Simulation summary

crystal, space group, system, theory, result
BaCu2SnTe4, P3121, temperature: 300, Boltzmann equation in r²SCAN+rVV10, "orientation-averaged phonon thermal conductivity at room temperature from r²SCAN Boltzmann transport calculations 0.72 W/m·K; lattice thermal conductivity along the least conductive direction at room temperature (BTE, r2SCAN) 0.70 W/m·K; r2SCAN Boltzmann-transport lattice thermal conductivity anisotropy (highest/lowest direction) at room temperature 1.09; mean ratio of phonon line width to phonon frequency at room temperature (DFT-BTE, r2SCAN) 3.62 %; proportion of κL due to wave-like phonon tunnelling at room temperature (Boltzmann equation, r2SCAN) 22.85 %"
Sn2TeS, Pmn21, temperature: 300, Boltzmann equation in r²SCAN+rVV10, "orientation-averaged phonon thermal conductivity at room temperature from r²SCAN Boltzmann transport calculations 1.20 W/m·K; lattice thermal conductivity along the least conductive direction at room temperature (BTE, r2SCAN) 0.42 W/m·K; r2SCAN Boltzmann-transport lattice thermal conductivity anisotropy (highest/lowest direction) at room temperature 5.16; mean ratio of phonon line width to phonon frequency at room temperature (DFT-BTE, r2SCAN) 2.52 %; proportion of κL due to wave-like phonon tunnelling at room temperature (Boltzmann equation, r2SCAN) 5.22 %"
tetragonal Ba₄PdAs₂, I-42d, temperature: 300, Boltzmann equation in r²SCAN+rVV10, "orientation-averaged phonon thermal conductivity at room temperature from r²SCAN Boltzmann transport calculations 0.97 W/m·K; lattice thermal conductivity along the least conductive direction at room temperature (BTE, r2SCAN) 0.91 W/m·K; r2SCAN Boltzmann-transport lattice thermal conductivity anisotropy (highest/lowest direction) at room temperature 1.21; mean ratio of phonon line width to phonon frequency at room temperature (DFT-BTE, r2SCAN) 2.49 %; proportion of κL due to wave-like phonon tunnelling at room temperature (Boltzmann equation, r2SCAN) 16.83 %"
monoclinic Cs₃K₂SnP₃, P2₁/c, temperature: 300, Boltzmann equation in r²SCAN+rVV10, "orientation-averaged phonon thermal conductivity at room temperature from r²SCAN Boltzmann transport calculations 0.45 W/m·K; lattice thermal conductivity along the least conductive direction at room temperature (BTE, r2SCAN) 0.42 W/m·K; r2SCAN Boltzmann-transport lattice thermal conductivity anisotropy (highest/lowest direction) at room temperature 1.16; r2SCAN+vdW average phonon linewidth-to-frequency ratio at room temperature 3.4 %; relative coherence contribution to the lattice thermal conductivity at room temperature (dispersion-corrected r2SCAN) 30 %"
hexagonal Sr₃BiN, P6₃/mmc, temperature: 300, Boltzmann equation in r²SCAN+rVV10, "orientation-averaged phonon thermal conductivity at room temperature from r²SCAN Boltzmann transport calculations 1.50 W/m·K; lattice thermal conductivity along the least conductive direction at room temperature (BTE, r2SCAN) 1.45 W/m·K; r2SCAN Boltzmann-transport lattice thermal conductivity anisotropy (highest/lowest direction) at room temperature 1.11; mean ratio of phonon line width to phonon frequency at room temperature (DFT-BTE, r2SCAN) 2.66 %; proportion of κL due to wave-like phonon tunnelling at room temperature (Boltzmann equation, r2SCAN) 13.82 %"
triclinic CaMo₂O₄, P-1, temperature: 300, Boltzmann equation in r²SCAN, "orientation-averaged phonon thermal conductivity at room temperature from r²SCAN Boltzmann transport calculations 21.08 W/m·K; lattice thermal conductivity along the least conductive direction at room temperature (BTE, r2SCAN) 13.74 W/m·K; r2SCAN Boltzmann-transport lattice thermal conductivity anisotropy (highest/lowest direction) at room temperature 1.83; mean ratio of phonon line width to phonon frequency at room temperature (DFT-BTE, r2SCAN) 0.66 %; proportion of κL due to wave-like phonon tunnelling at room temperature (Boltzmann equation, r2SCAN) 0.91 %"
hexagonal Ga₃AlN₄, P6₃mc, temperature: 300, Boltzmann equation in r²SCAN, "orientation-averaged phonon thermal conductivity at room temperature from r²SCAN Boltzmann transport calculations 138.06 W/m·K; lowest directional κL at room temperature (r2SCAN) 136 W/m·K; r2SCAN Boltzmann-transport lattice thermal conductivity anisotropy (highest/lowest direction) at room temperature 1.05; mean ratio of phonon line width to phonon frequency at room temperature (DFT-BTE, r2SCAN) 0.34 %; proportion of κL due to wave-like phonon tunnelling at room temperature (Boltzmann equation, r2SCAN) 0.23 %"
RaPo, Fm-3m, temperature: 300, Boltzmann equation in r²SCAN+rVV10, "orientation-averaged phonon thermal conductivity at room temperature from r²SCAN Boltzmann transport calculations 5.97 W/m·K; lattice thermal conductivity along the least conductive direction at room temperature (BTE, r2SCAN) 5.97 W/m·K; r2SCAN Boltzmann-transport lattice thermal conductivity anisotropy (highest/lowest direction) at room temperature 1.00; mean ratio of phonon line width to phonon frequency at room temperature (DFT-BTE, r2SCAN) 1.00 %; proportion of κL due to wave-like phonon tunnelling at room temperature (Boltzmann equation, r2SCAN) 1.00 %"